r2SCAN predicts that V<sub>5</sub>P<sub>3</sub>N (space group P6<sub>3</sub>/mcm) has a formation energy of -0.93 eV per atom. r2SCAN+rVV10 predicts that HgTl<sub>2</sub>S<sub>4</sub> (space group I-42m) has a magnetic moment of 0.00 μB per atom. r2SCAN gives magnesium bismuthate (space group Pbcn) (temperature: 300, grain: 50) a lattice thermal conductivity in its best direction at 300 K by the Boltzmann equation in r2SCAN of 11.77 W/(m K), a mean lattice thermal conductivity with one isotope of each element at 300 K by the Boltzmann equation in r2SCAN of 10.11 W/(m K), a share of the heat-carrying phonons' scattering that is by four-phonon collisions at 300 K by the Boltzmann equation in r2SCAN of 3.1 %, a free path beyond which half of the heat is carried at 300 K by the Boltzmann equation in r2SCAN of 93.2 nm, a lattice thermal conductivity along a at 300 K by the Boltzmann equation in r2SCAN of 10.98 W/(m K) and a lattice thermal conductivity along b at 300 K by the Boltzmann equation in r2SCAN of 7.38 W/(m K). r2SCAN predicts that GaTlCs<sub>6</sub>Sb<sub>4</sub> (space group P-1) has a shear modulus of 4 GPa and a Young's modulus of 11 GPa. r2SCAN gives H<sub>6</sub>O<sub>2</sub>TeCl<sub>6</sub> (space group R-3) a magnetic moment of 0.00 μB per atom. r2SCAN predicts that Bi<sub>11</sub>Mg<sub>12</sub>Ba<sub>6</sub>Sb (space group P31m) has a volume of 34.2 Å³ per atom. r2SCAN predicts that the (10-14) surface of LaLi<sub>6</sub>Sb<sub>3</sub> (space group R-3m) has a surface energy of 0.52 J/m². r2SCAN gives Al<sub>4</sub>Pt (space group C2/m) a density of 5.99 g/cm³, a cohesive energy of 4.52 eV/atom and a states at Fermi level of 0.077 per eV per atom.